gas-phase dissociative ionization e⁻ + Ni(OH)(dmamp) → Ni(dmamp) + OH⁺ + 2 e⁻, dmamp: 1-dimethylamino-2-methyl-2-propoxo by r²SCAN-D4//ωB97X-D3(BJ) (remark: not checked against measurements) -> 0 K thermochemical limit for the reaction 17.33 eV